[HSE06@PBE] ZrSiO4(110) (F-43m), film thickness 8.8 Å: E_vac − E_CBM = 4.37 eV
[PET-OMat-S (machine-learned potential)] NiHI (P63/mmc), (11-20) surface, 4.4 Å film: surface energy = 0.10 J/m2
[rVV10] FeB-type TiSi(100) (Pnma), film thickness 6.5 Å: calculated E_g = 0.00 eV [experiment: bulk TiSi (Pnma): band gap = 0 eV (metallic, no gap)]
[PET-MAD-S 1.6 (machine-learned potential)] intermetallic Al2Cu(0001) (P-3m1), film thickness 18.7 Å: surface energy = 1.03 J/m2
[EAM (force field)] intermetallic PtPd(100) (C2/m), film thickness 18.2 Å: surface energy = 1.88 J/m2
[r2SCAN meta-GGA] Ca2I3Br (C2/m): cell volume per atom = 39.8 A^3/atom
[PBE+D3] BaSeS (Cc): electron effective mass m* = 0.30 m_e
[GGA-PBEsol] ordered Cd0.5Hg0.5S (Cm): ΔE_mix vs. P63mc CdS and P63mc HgS = 3.585 meV/atom
[GGA-PBE] tin magnesium titanium telluride (SnMgTiTe4), neutral titanium vacancy defect in a sheet, 28-site supercell: electronic DOS in a window of about ±0.4 eV centered on the Fermi energy = 0.424 states/eV per atom
[optB88-vdW] SnCSi10 (C222) (remark: doubtful: it includes the strain energy of another functional's geometry): ΔE_mix vs. I-4m2 CSi5 and I-4m2 SnSi5 = -23.00 meV/atom
[HSEsol] Pb2SO, isolated sheet: E_vac − E_CBM = 2.72 eV
[GGA-PBE] MgCd2SeTe2 (P3m1): elastic-constant Debye temperature T_D = 176.0 K
[GGA-PBEsol] stannite CuZn2InSe4, nickel atom occupying a copper lattice site, 1 out of 4: net spin magnetic moment per cell = 1.074 μB, maximum atom-resolved spin moment = 0.828 μB
[PET-OMat-S (machine-learned potential)] intermetallic Ca3Ga8 (C2/m), lead atom occupying a gallium lattice site (site 2 of 4), 1 out of 24: ΔE_sub = 0.67 eV
[r2SCAN meta-GGA] NiSi2P3, film with its surfaces parallel to the (010) planes, thickness: approx. 11 Å, indexing: ordered cell: work function φ = 5.72 eV
[GGA-PBEsol] barium sulfide (Ba2S3) (I4_1md), (110) face, film thickness 4.3 Å: ionization potential (IP) = 4.31 eV
[EAM (force field)] intermetallic TaWMo2(010) (Cmm2), film thickness 6.8 Å: surface energy = 2.22 J/m2
[DFT-LDA] InGaNAs, film with its surfaces parallel to the (11-20) planes, thickness: approx. 7 Å, indexing: ordered cell: ionization potential (IP) = 4.76 eV
[DFT-LDA] Li8SiGeO8 (Amm2) (remark: doubtful: it includes the strain energy of another functional's geometry): ΔE_mix vs. Cmcm Li4GeO4 and Cmcm Li4SiO4 = 1.160 meV/atom
[GGA-PBE] diamond cubic Si(001), H-terminated 10.9 Å slab: ionization potential (IP) = 5.02 eV
[GGA-PBE] cubic AlSb(110), film thickness 10.9 Å: E_vac − E_CBM = 4.17 eV [experiment: electron affinity = 3.65 eV (single crystal, (110) face, photoelectric threshold minus gap)]
[GGA-PBEsol] titanium rhenium boride (Ti2ReB2) (P4/mbm), fluorine atom occupying a boron lattice site, with 12.5% fluorine: electronic DOS in a window of about ±0.4 eV centered on the Fermi energy = 0.374 states/eV per atom
[RPBE] monoclinic HfO2 (P21/c): calculated E_g = 3.99 eV [experiment: band gap = 5.7 eV (monoclinic)]
[HSE06 hybrid DFT] yttrium scandium indium nitride (YSc2InN4) (R-3m), neutral indium-on-scandium antisite defect, 32-site supercell: calculated largest eigenvalue gap in the neighborhood of the Fermi level = 1.901 eV, calculated gap between the highest occupied and lowest unoccupied levels = 1.901 eV